Computed values

formula; case; theory; remark; result
CdTe; W at the Cd position (W_Cd), most stable geometry for each charge state; DD-r²SCAN; not checked against measurements; "P_min (q = +1, EF at VBM), lowest principal value of the elastic dipole tensor Pij (P > 0 for expansion) -1.8 eV; intermediate principal value of the force dipole tensor (elastic dipole, positive for dilation of the crystal) in the +1 charge state, EF at the valence band top -1.8 eV; elastic dipole tensor, max. principal value (q = +1, EF at VBM, > 0 for expansion) 1.5 eV"
amorphous In-Ga-Zn oxide (In:Ga:Zn = 2:1:3); "O atom (neighbours Zn at 1.91 Å (which has 4 O), In at 2.06 Å (5 O), In at 2.14 Å (4 O); 3.15 Å from the defect) at an O vacancy (charge 0; the missing O was bonded to 1 In and 3 Zn; nearest metals In at 1.4 Å, Zn at 1.9 Å, Zn at 2.0 Å, Zn at 2.2 Å and Zn at 3.2 Å)"; r²SCAN; "such values missed their lab check; a learned potential made the glass"; "NQCC C_Q for ¹⁷O 4.87 MHz; quadrupolar asymmetry 0.39"